crystal & space group & theory & result \\
\hline
Zn4AuCa & Cmcm, orthorhombic & r²SCAN & N_3d(E_F) of Ca in states/(eV·Ca atom) 0.71; N_5d(E_F) of Au in states/(eV·Au atom) 0.055; N_3d(E_F) of Zn in states/(eV·Zn atom) 0.006 \\
C9H11FN2O3 & P-1, triclinic & r2SCAN+rVV10 & C45 0.0 GPa; C46 1.6 GPa; C56 -2.1 GPa \\
Cu5Ni6Ta & P2/m, monoclinic & r²SCAN & ratio of absorption cross-section to particle volume for a small sphere suspended in water at wavelengths of 400 to 700 nm 15 μm²/μm³; ratio of absorption cross-section to particle volume for a small sphere suspended in water at wavelengths of 700 to 1350 nm 3.5 μm²/μm³ \\
Ag2WO2F4 & Pbcn & r²SCAN & E_f -2.00 eV atom⁻¹ \\
Rh5TiSc6 & Cmmm, orthorhombic & r²SCAN & N_3d(E_F) of Sc in states/(eV·Sc atom) 0.30; N_3d(E_F) of Ti in states/(eV·Ti atom) 0.47; N_4d(E_F) of Rh in states/(eV·Rh atom) 0.18 \\
In2AgBa4 & I4/mmm, tetragonal & r²SCAN & ε_2 at 3 eV excluding the intraband (Drude) term 7.0; ε_2 at 5 eV excluding the intraband (Drude) term 3.0 \\
C7H11NO7 & P2_1, monoclinic & r2SCAN+rVV10 & atomic volume 8.4 Å3/atom \\
Np2CaBa3O9 & C2, monoclinic & r2SCAN+U & principal EFG component V_zz at the Ca site 1.29 ×10²¹ V/m²; asymmetry parameter of the electric field gradient at Ca 0.12; absolute value of the nuclear quadrupole coupling constant of calcium 1.27 MHz; highest zero-field quadrupole resonance frequency of the Ca nuclei 0.272 MHz \\